{"formula": "CaB2C6", "sg": "Cmmm", "xc": "r²SCAN+rVV10", "heat of formation [eV/atom]": -0.21}
{"formula": "BaDy2NiO5", "sg": "Immm", "xc": "r²SCAN+U", "heat of formation [eV/atom]": -3.16}
{"formula": "α-IrV", "xc": "DFT (r2SCAN)", "heat of formation [eV/atom]": -0.61}
{"formula": "Ir₂Sr₄O₉", "sg": "No. 164", "xc": "DFT (r2SCAN)", "heat of formation [eV/atom]": -2.08}
{"formula": "Cu₃Mn", "sg": "No. 221", "xc": "DFT (r2SCAN)", "heat of formation [eV/atom]": 0.01}
{"formula": "Sc2SiTe4", "sg": "C2/m", "xc": "r²SCAN+rVV10", "heat of formation [eV/atom]": -0.90}
{"formula": "Au₄Fe", "sg": "No. 87", "xc": "DFT (r2SCAN)", "heat of formation [eV/atom]": 0.06}
{"formula": "beta1-InMg₃", "xc": "DFT (r2SCAN)", "heat of formation [eV/atom]": -0.11}
{"formula": "Zn2Ga2Ti2O9", "sg": "C2/m", "case": "no spin", "xc": "r²SCAN+U", "heat of formation [eV/atom]": -2.39}
{"formula": "NbTi₂O₆", "sg": "No. 136", "xc": "r²SCAN+rVV10", "heat of formation [eV/atom]": -3.19}
{"formula": "Ni₆Sc₁₂Si", "sg": "No. 204", "xc": "DFT (r2SCAN)", "heat of formation [eV/atom]": -0.39}
{"formula": "HfCa₆O₈", "sg": "No. 225", "xc": "r²SCAN+rVV10", "heat of formation [eV/atom]": -3.40}
{"formula": "Zr₂YN₃", "sg": "No. 71", "xc": "DFT (r2SCAN)", "heat of formation [eV/atom]": -1.93}
{"formula": "AlCrCo₂", "sg": "No. 225", "xc": "DFT (r2SCAN)", "heat of formation [eV/atom]": -0.20}
{"formula": "Ti₂ZrN₄", "sg": "No. 63", "xc": "DFT (r2SCAN)", "heat of formation [eV/atom]": -1.73}
{"formula": "UN2", "sg": "Fm-3m", "xc": "DFT (r2SCAN)", "heat of formation [eV/atom]": -1.56}
{"formula": "chalcopyrite CdSiSb₂", "xc": "r²SCAN+rVV10", "heat of formation [eV/atom]": 0.04}
{"formula": "rubidium hydrogen selenate", "sg": "No. 19", "xc": "r²SCAN+rVV10", "heat of formation [eV/atom]": -1.23}
{"formula": "SnK₂P₂S₆", "sg": "No. 147", "xc": "r²SCAN+rVV10", "heat of formation [eV/atom]": -0.77}
{"formula": "GaZn₂Nb", "sg": "No. 123", "xc": "r²SCAN+rVV10", "heat of formation [eV/atom]": -0.33}
{"formula": "TiHfN", "sg": "No. 109", "xc": "DFT (r2SCAN)", "heat of formation [eV/atom]": -1.34}
{"formula": "As₃Te₂S", "sg": "No. 164", "xc": "rVV10", "heat of formation [eV/atom]": -0.03}
{"formula": "Mg₅SeS₄", "sg": "No. 166", "xc": "r²SCAN+rVV10", "heat of formation [eV/atom]": -1.65}
{"formula": "Ti₂Sc₂O₇", "sg": "No. 12", "xc": "DFT (r2SCAN)", "heat of formation [eV/atom]": -3.56}